DFT results

B2GP-PLYP-D3(BJ)//ωB97X-D3(BJ) run on gaseous GeCl2(NMe2), name: dichloro(dimethylamido)germanium (remark: not checked against measurements) finished: IP_vert = 8.38 eV, adiabatic ionisation potential (AIP) = 7.30 eV, vertical first electron affinity = 2.07 eV, adiabatic electron affinity Eea = 2.99 eV, anion vertical detachment energy = 3.95 eV
r2SCAN+rVV10 run on clean ruthenium (0001) surface, reaction Ni(CO)4 → Ni(CO)3* + CO* (dissociative adsorption), A = 1.01 nm² per surface cell (remark: this method missed its lab check on barriers; a higher saddle may lie on the way; a lower path may exist; other bonds change too) finished: activation barrier relative to the start of the reaction pathway = 0.02 eV, transition state energy with respect to the isolated reactants = -4.22 eV, reverse activation barrier Ea(rev) = 0.02 eV
r2SCAN (VASP) run on GaP [F4̄3m, no. 216], Ge substituting for P at the (110) antiphase boundary, laterally displaced from the ideal structure, net charge -1 e (e > 0) finished: Bader charge of Ge at the site nearest the fault plane = -0.1 e, minimum Ge–P separation for the site nearest the fault plane = 2.332 Å, off-site shift Δr(Ge) at the site closest to the fault = 0.04 Å, Q_Bader(Ge), far from the fault = -0.4 e, minimum Ge–Ga distance far from the fault plane = 2.368 Å, Ge off-site displacement (far from the fault plane) = 0.00 Å
r²SCAN run on TiSi [Pnma, no. 62], Fᵢ defect, ground-state configuration, F adjacent to 4 Ti and 4 Si, F₂ gas as the F reservoir (remark: not checked against measurements) finished: heat of solution without zero-point correction = -0.57 eV, solution energy E_sol including zero-point energy = -0.53 eV
r2SCAN molecular dynamics run on bare Ge(100), with buckled dimers (p(2×2)), recoil ejection of Ge from the surface, kick along the outward normal to the Ge atom, which has 3 Ge-Ge bonds to the surface and is outermost, 1.28 nm² cell at 0 K, one trajectory after a recoil of 6.674 eV finished: increase in potential energy at t = 144.48 fs = 5.11 eV, increase in potential energy at t = 177.44 fs = 5.41 eV, increase in potential energy at t = 224.69 fs = 5.62 eV
optB88-vdW//r2SCAN+rVV10 run on amorphous Al₂O₃ film surface with an areal OH density of 7.2/nm², reaction [C5HF6O2]* + MoO2Cl2 → Cl* + [C5HF6O2]MoO2Cl at a full inhibitor layer of hexafluoroacetylacetone (enol) (bound by Hhfac + OH* → C5HO2F6* + H2O; 2.7 per nm²), less one molecule per cell,, A = 1.11 nm² per cell (remark: not checked against measurements; one patch of a glass that a learned potential made; the slab has a lower form) finished: ΔEr for non-interacting reactants going to non-interacting products = 1.36 eV
ωB97X-D3(BJ) run on gaseous SnFCl3⁺, doublet, cation of: trichlorofluorotin finished: minimum Hirshfeld atomic spin population ρs(Cl) = -0.01, highest chlorine atomic spin population (Hirshfeld) = 0.50
rev-vdW-DF2//r2SCAN+rVV10 run on 2,2,6,6-tetramethyl-3,5-heptanedione (enol) adsorbed on β-Si3N4(0001) with 6.0 F and 6.0 NH per nm², intact molecule, surface coverage 0.67 nm^-2 (remark: not checked against measurements) finished: adsorption energy, defined as E(adsorbate/surface) − E(surface) − E(free adsorbate) = -0.63 eV
PBEsol run on perovskite SrTiO3, (110) film clamped to the lattice of SrVO3, space group Imm2, pseudocubic axes a ≤ b, single domain at 0 K and fixed strain (remark: the same calculation in r2SCAN+rVV10 missed its lab check; functionals disagree over twofold along one direction; functionals disagree on whether it's polar; the cell is polar, so this may be a frozen ferroelectric's response; omits the quantum motion that keeps real SrTiO3 non-polar) finished: directionally averaged static relative permittivity εr = 316, static out-of-plane permittivity = 336, static εr (E ∥ a) = 408, static permittivity εb = 412, εc(0) = 129
a mean-field microkinetic model on RPBE//rev-vdW-DF2 (worse than guessing on published processes) run on thermal ALD of NiSi on Ni/Si-terminated NiSi(111) from Ni(iPr-amd)2, then SiHCl3, then H2, doses: 10 Pa for 2 s then 100 Pa for 10 s then 100 Pa for 10 s, with 5 s purges, iPr-amd: N,N'-diisopropylacetamidinate (remark: this model missed its lab check; growth from the precursor alone may be false; the precursor already loosens a ligand as it lands; the model has no sink for the precursor's carbon, so any that stays limits growth; no growth of NiSi; that may be false, as this functional puts deposition too far uphill) finished: net per-cycle Ni growth at 100 °C = 0.00 atoms/nm², net per-cycle Si growth at 100 °C = 0.00 atoms/nm², net per-cycle Ni growth at 200 °C = 0.00 atoms/nm², net per-cycle Si growth at 200 °C = 0.00 atoms/nm², net per-cycle Ni growth at 300 °C = 0.00 atoms/nm², net per-cycle Si growth at 300 °C = 0.00 atoms/nm²
transition-state theory on r2SCAN+rVV10 run on (101)-oriented α-cristobalite SiO₂ with 4.9 single surface silanol groups per square nanometer, etch step (*O)SiF3 + COF2(g) → *OCOF + SiF4(g) (COF2 breaking the last Si-O back bond; once the site has reacted with 2 HF), simulation cell of 1.63 nm² (remark: this method missed its lab check on barriers) finished: log10(r/s⁻¹) for barrier crossing per vacant site from the gas at 1 Torr and 25 °C = -32.0, log10(r/s⁻¹) for barrier crossing per vacant site from the gas at 1 Torr and 250 °C = -18.9, log10(r/s⁻¹) for barrier crossing per vacant site from the gas at 1 Torr and 600 °C = -11.7, base-10 logarithm of the first-order rate constant in s⁻¹ for reaction of the adsorbed reactant at 25 °C = -27.2, base-10 logarithm of the first-order rate constant in s⁻¹ for reaction of the adsorbed reactant at 250 °C = -11.7, base-10 logarithm of the first-order rate constant in s⁻¹ for reaction of the adsorbed reactant at 600 °C = -3.4
r2SCAN+rVV10 run on non-crystalline SiOCN with 11 atom % H (represented by Si₄₀O₄₀N₁₈C₁₀H₁₄), reaction Si-N + H2 → Si-H + H-N of one molecule with one Si-N bond, one typical scissile bond of 1.73 Å, first coordination shell of the attacked Si: 2 O, 1 N, 1 C, of the leaving N: 3 Si at 116° and 118° from the bond (remark: barely checked against measurements; the glass is a bond-switching model; probably about 0.2 eV too low, to judge by coupled cluster on molecules; the attacked bond doesn't fully break) finished: barrier height ΔE‡ relative to the infinitely separated molecule and glass = 2.64 eV, barrier height from the molecule's lowest-energy configuration adjacent to the bond = 2.77 eV
ωB97M-V/SMD//B3LYP-D4 run on aqueous-phase reaction in which H₂O₂ oxidizes the Si-H bond of a Si(GeH₃)(SiH₃)(OH)-H cluster used to model SiGe, 3 extra explicit H2O, [etchant] = 1 M, multistep oxidation pathway (remark: this method missed its lab check) finished: electronic energy change on forming the reactant complex from the isolated reactants = -37.0 kJ mol⁻¹, relative electronic energy of TS1 (Si–O formation and H transfer, separated reactants set to zero) = 20.6 kJ mol⁻¹, ΔE_elec of the intermediate (adduct) vs. separated reactants = 16.2 kJ mol⁻¹, electronic energy of the second transition state relative to the separated reactants (H-O forms, Si-H breaks, O-O breaks and H transfer) = 67.8 kJ/mol, ΔEel(separated reactants → product complex) = -482.4 kJ mol⁻¹
scalar-relativistic r2SCAN run on neutral He atom interacting with a neutral Hf atom in vacuum, spin treatment: unrestricted, state: lowest found finished: spin-squared expectation value ⟨S²⟩ at 1.4 Å = 2.02, spin-squared expectation value ⟨S²⟩ at 1.5 Å = 2.03, spin-squared expectation value ⟨S²⟩ at 1.6 Å = 2.05, spin-squared expectation value ⟨S²⟩ at 1.8 Å = 2.07, spin-squared expectation value ⟨S²⟩ at 2 Å = 2.09, spin-squared expectation value ⟨S²⟩ at 2.2 Å = 2.11
LAK with a full core hole on r2SCAN geometries run on InGaZnO₄ in the amorphous phase, O atom (neighbours Zn at 1.98 Å (which has 5 O), In at 2.04 Å (5 O), In at 2.14 Å (5 O)), quenched structure 1, no defects, broadening of 1 eV, energy axis shifted so the ZnO peak matches experiment (remark: not checked against measurements; a learned potential made the glass) finished: O K-edge XAS peak cross-section (1st of 2 peaks) = 0.61 Mb, O K-edge absorption cross section at the 2nd of 2 peaks = 0.97 Mb
rev-vdW-DF2 run on clean (2 × 1) Si(001) surface, band of the wag of SiH2 bonded to C and Ge (mixed with the rock of CH3 bonded to Si; one mode per cell) at the reacting site after the step SiH3CH3(g) → SiH2CH3* + H* (at neighbouring atoms of two dimers in one row (bare Si and bare Ge)), in-plane cell area of 2.4 nm² (remark: the product may have lower forms) finished: harmonic vibrational wavenumber ν̃ = 645 1/cm
PBE0-D3(BJ) run on gaseous SnCl2(py), py: pyridine finished: μ = 7.66 D, ε_HOMO = -6.91 eV, calculated ε_LUMO − ε_HOMO = 4.74 eV, ZPE correction to the electronic energy = 244.3 kJ mol⁻¹, standard molar entropy at 298 K = 430 J/(mol K), harmonic IR peak position of the most intense band = 306 1/cm
rev-vdW-DF2 run on Ir(acac)3* → Ir(acac)2* + acac* on O-precovered Ir(111) (5.0 O/nm²), 1.61 nm² cell, acac: acetylacetonate (remark: this method missed its lab check on clean surfaces' barriers; any barrier to entering the layer is left out; DFT didn't follow the whole path) finished: ETS relative to the gas-phase reactant = -0.42 eV
transition-state theory on optB88-vdW//r2SCAN+rVV10 run on bare W(110), bis(cyclopentadienyl)dimethylhafnium adsorbed on a full inhibitor layer of aniline (bound by aniline → C6H6N* + ½ H2; 2.0 per nm²), less one molecule per cell,, 1.48 nm² cell (remark: not checked against measurements; with estimated vibrations) finished: Arrhenius activation energy of molecular desorption at 250 °C = 1.58 eV, 150 °C rate constant for desorption as the intact molecule, as log10(k/s⁻¹) = 1.5, 250 °C rate constant for desorption as the intact molecule, as log10(k/s⁻¹) = 5.1, 350 °C rate constant for desorption as the intact molecule, as log10(k/s⁻¹) = 7.5
r²SCAN run on Si dangling bond (backed by two Si and one O) with added H near the interface of La-doped HfO2/SiO2 on Si(001), 0.4 Å above the lower Si(001)/SiO₂ interface, in the Si, interface 4 (remark: one site in one model; a lower structure may be missing; the same calculation in HSE06 missed its lab check) finished: hydrogen binding energy (positive when bound, relative to the free atom) for a charge-conserving reaction at q = 0 = 3.66 eV, BE relative to gas-phase atomic H (EF − EV = 0 in Si, positive = favorable binding) = 3.66 eV, binding energy Eb with respect to a free H atom (EF at Si mid-gap, Eb > 0 if bound) = 3.66 eV, H detachment energy to a free atom (electron chemical potential at the Si conduction band bottom, positive if bound) = 3.66 eV
r2SCAN+rVV10 run on freestanding (001)-oriented rutile TiO₂ (P42/mnm) film 16 cation layers thick, zero adsorbate coverage (remark: this method missed its lab check) finished: percentage change from bulk in the separation of cation layers 1 and 2 (labelled from the surface inwards, mean of upper and lower faces) = -43.3 %, percentage change from bulk in the separation of cation layers 2 and 3 (labelled from the surface inwards, mean of upper and lower faces) = 37.3 %, percentage change from bulk in the separation of cation layers 3 and 4 (labelled from the surface inwards, mean of upper and lower faces) = -25.4 %, percentage change from bulk in the separation of cation layers 4 and 5 (labelled from the surface inwards, mean of upper and lower faces) = 22.4 %, percentage change from bulk in the separation of cation layers 5 and 6 (labelled from the surface inwards, mean of upper and lower faces) = -17.7 %, percentage change from bulk in the separation of cation layers 6 and 7 (labelled from the surface inwards, mean of upper and lower faces) = 16.5 %
LC-ωPBE-D3(BJ)/SMD//B3LYP-D4 run on the aqueous cleavage of the P-O bond of PO(OH)2-OPO(OH)2 (a cluster model of phosphosilicate glass) by OH⁻, 3 further explicit waters, etchant at 1 mol/L, dissociative path (remark: this method missed its lab check) finished: Gibbs free energy of the reactant complex relative to the separated reactants at 25 °C = -117.6 kJ mol⁻¹, free-energy change at 25 °C from the separated reactants to the intermediate with the bond broken and the site left vacant = 8.3 kJ mol⁻¹, Gibbs free energy of the product complex relative to the separated reactants at 25 °C = -142.3 kJ mol⁻¹
PBE0-D3(BJ)//ωB97X-D3(BJ) run on gas-phase dissociative electron attachment e⁻ + AsH2(SMe) → AsH(SMe)⁻ + H (remark: not checked against measurements) finished: 0 K thermochemical limit for the reaction = 1.46 eV
r²SCAN run on BaRh₂P₂ [I4/mmm, no. 139], r2SCAN-relaxed structure finished: average carrier speed at the Fermi level = 4.99 ×10⁵ m/s
vdW-DF2 run on Hf(OMe)4 adsorbed on bare Cu(111), intact molecule, surface coverage 1.14 nm^-2 finished: shortest Hf-Cu bond length between adsorbate and surface = 3.04 Å
RPBE on r2SCAN+rVV10 geometries run on Ga single atom on pristine 1T-phase HfSe₂ monolayer, free-standing (remark: the same calculation in r2SCAN+rVV10 missed its lab check; may not be converged) finished: saddle-point energy for passing through, measured from the free-atom limit = 1.62 eV
ωB97M-V//ωB97X-D3(BJ) run on gaseous AsOCl2⁺, cation of: dichlorooxoarsenic finished: multiplicity of the most stable spin state = 1
RPBE//r2SCAN+rVV10 run on NiAl(110) slab, initially bare, with Cl surface coverage of 17.3 atoms per square nanometre, removal of one surface atom as NiCl2(g), surface area of 0.92 nm² per cell (remark: not checked against measurements; a rebuilt layer, which a real surface needn't reach; an upper bound) finished: energy of removal at the most favourable site found, using surface ligands where any are needed = 1.19 eV
r²SCAN run on amorphous Ga-Zn-O with Ga:Zn = 1:5, O atom (neighbours Zn at 1.98 Å (which has 4 O), Zn at 2.04 Å (3 O), Zn at 2.06 Å (4 O), Zn at 2.09 Å (4 O); 3.1 Å from the defect) at an O vacancy holding one H (charge 0; as H on metal; the missing O was bonded to 2 Ga and 1 Zn; nearest metals Ga at 1.9 Å, Ga at 2.0 Å, Ga at 2.5 Å, Zn at 2.5 Å and Zn at 3.1 Å) (remark: not checked against measurements; a learned potential made the glass; this form is never the stable one in HSE06) finished: isotropic hyperfine interaction constant of the ¹⁷O nucleus = -94.0 MHz, principal ¹⁷O hyperfine coupling constant of smallest magnitude = -68.0 MHz, intermediate-magnitude ¹⁷O A-tensor principal component = -68.0 MHz, principal ¹⁷O HFCC (largest in magnitude) = -145 MHz
HSE06 on r2SCAN geometries run on AlN [P6₃mc, no. 186], WZ phase, relaxed [0001] tensile test, constant P = −2 GPa, σ and ε referenced to the hydrostatic state (remark: not checked against measurements) finished: estimated ideal tensile strength σ_ideal at the r2SCAN peak-stress strain = 40.1 GPa
r2SCAN+rVV10 run on one Fe atom on a free-standing trigonal-prismatic (1H) WSe₂ monolayer lacking one Se atom in the upper face and the Se atom directly beneath it, saddle-point geometry for through-sheet diffusion finished: distance from the sheet's mid-plane = 0.00 Å, atoms-in-molecules (AIM) charge on Fe = 0.16 e, Hirshfeld spin population of Fe, N↑ − N↓ = 1.96 μ_B, total magnetization = 0 μ_B, r_min(Fe–W) = 2.21 Å, r_min(Fe–Se) = 2.60 Å
DD-r2SCAN run on InP, (O(P)–V(In)) defect complex, most stable configuration of each charge state finished: min eig(Pij), elastic dipole tensor, q = -2, EF − E_VBM = 0 (positive for expansion) = -16.8 eV, P2 (principal elastic dipole components ordered P1 ≤ P2 ≤ P3, positive = expansive), q = -2, EF = E_VBM = -16.8 eV, maximum principal elastic dipole, charge -2, EF − E_VBM = 0 (positive for expansion) = -10.2 eV